DFT results

Task: estimate the B3LYP-D3(BJ) result for HF with trifluoroacetic acid, 260 °C, 3000 Pa (remark: the pressure is the additive's, beside 1,000 Pa of HF).
Answer: helper's saddle energy on nitride -0.45 eV and helper's saddle energy on oxide 0.26 eV